cubic ZrIrZnIn in F-43m, under uniaxial strain of +2% in the [110] direction / PBEsol / average volume per atom 17.1 Å^3/atom